Computed values

compound, space group, case, functional, E_vac − EF [eV]
tetragonal intermetallic Fe3Pt2Ni5(1 1 0), "P4/mmm, no. 123", 5.5 Å slab, HSE06 hybrid DFT, 4.66